Calculated properties

## CrMn2Ni (P4/mmm), +1.5% uniaxial strain along [100]
optB88-vdW results
remark: doubtful
N(E) within ~0.2 eV of EF: 0.967 states/eV per atom
average electron speed at the Fermi level: 2.212 10⁵ m/s
electron spin polarization in an energy window around EF: -19.78 %
largest local magnetic moment (spin contribution): 3.110 μ_B

## ZnHf4P (I422)
v2-sregTM results
N(E) within ~0.2 eV of EF: 0.806 states/eV per atom

## RuPdGe (P6_3/mmc)
optB88-vdW results
N(E) within ~0.2 eV of EF: 0.809 states/eV per atom

## Al4AgMg (C2/m), +1.6% biaxial strain in the (001) plane
LDA results
N(E) within ~0.2 eV of EF: 0.374 states/eV per atom

## Ir3V (Pm-3m), on the lattice of TiIr3
SCAN+rVV10 results
N(E) within ~0.2 eV of EF: 0.475 states/eV per atom
average electron speed at the Fermi level: 5.262 10⁵ m/s

## PtCoNbSi2 (I-4m2)
TM results
N(E) within ~0.2 eV of EF: 0.735 states/eV per atom

## AgYPd2 (P4/mmm)
PBEsol results
N(E) within ~0.2 eV of EF: 0.326 states/eV per atom
average electron speed at the Fermi level: 5.496 10⁵ m/s
VRH shear modulus G: 38.09 GPa
Young's modulus (Voigt–Reuss–Hill average): 103.4 GPa
stiffness matrix element C11: 143.7 GPa
stiffness matrix element C12: 125.6 GPa

## IrCr3Zr2 (R-3m)
mBEEF results
N(E) within ~0.2 eV of EF: 0.948 states/eV per atom

## Al5P3BiSb (R3m)
r2SCAN+rVV10 results
N(E) within ~0.2 eV of EF: 0.068 states/eV per atom

## Ta3Ti (Immm), at 8 GPa
HSE06 results
N(E) within ~0.2 eV of EF: 1.256 states/eV per atom
average electron speed at the Fermi level: 3.964 10⁵ m/s

## Cu2GeS4 (I-42m)
LDA results
N(E) within ~0.2 eV of EF: 0.774 states/eV per atom

## NiTi2 (I4/mmm)
HSE06 results
N(E) within ~0.2 eV of EF: 0.525 states/eV per atom
average electron speed at the Fermi level: 5.023 10⁵ m/s